Computed values

r2SCAN run on ordered CdS₀.₆Te₀.₄ (space group I4̄m2) finished: volumetric mass density = 5.231 g/cm^3, nearest-neighbor distance averaged over all atoms = 2.642 Å, lattice parameter a = 4.386 Å, cell length c = 30.14 Å, average nearest-neighbor distance at the 4-coordinate Cd site = 2.666 Å
r2SCAN run on Cu₂Al₃ (space group P3̄m1) finished: volumetric mass density = 4.753 g/cm^3, nearest-neighbor distance averaged over all atoms = 2.457 Å, lattice parameter a = 4.100 Å, cell length c = 4.992 Å, average nearest-neighbor distance at the 11-coordinate Cu site = 2.609 Å [lab value: a = 4.106, c = 5.094 Å (τ3)]
r2SCAN run on NaAlS₂ (space group C2/c) finished: volumetric mass density = 2.151 g/cm^3, nearest-neighbor distance averaged over all atoms = 2.398 Å, lattice parameter a = 8.322 Å, lattice parameter b = 8.847 Å, cell length c = 5.949 Å, β (conventional cell) = 126.5 °
PBEsol run on GeSi2 (space group Fddd) finished: volumetric mass density = 4.465 g/cm^3, nearest-neighbor distance averaged over all atoms = 2.590 Å, lattice parameter a = 5.259 Å, lattice parameter b = 7.950 Å, cell length c = 9.165 Å, average nearest-neighbor distance at the 10-coordinate Ge site = 2.805 Å